DFT results

We ran PBEsol ΔSCF on r2SCAN+rVV10 geometries on a C atom (in C3NiO3; bonded to O and Ni, and to Ir of the surface; one of 2 alike) of the adsorbed product of the step Ni(CO)4 → Ni(CO)3* + CO* on bare Ir(111) slab (adsorbed at a surface density of 0.98 × 10¹⁴ per cm²) (remark: not checked against measurements; the product may have lower forms) and found that its C 1s BE shift (adsorbate-free surface WF added, ref. C bound to O and Ni in Ni(CO)4 gas) is -2.44 eV. When an O atom (bonded to 1 In and 2 Ga at 1.82 to 2.16 Å) in amorphous In-Ga oxide (In:Ga = 1:1) (defect-free, quenched sample 5) is calculated with LAK on r2SCAN geometries (remark: such values missed their lab check; a learned potential made the glass), the ¹⁷O quadrupole coupling constant (C_Q) is 3.26 MHz.